We ran r2SCAN on HSE06 geometries on Tc(Sn) in cassiterite (SnO2) (charge +1, spin 1, about C2h symmetry, nucleus: Sn with 6 O at 2.05 to 2.13 Å, 3.74 Å from the atom with the most spin, mean of 2 alike) (remark: the isotropic part lacks core polarization) and found that its isotropic ¹¹⁹Sn hyperfine coupling constant A_iso is -54.5 MHz and its anisotropic part (A∥ − a)/2 of the ¹¹⁹Sn hyperfine interaction is -2.71 MHz.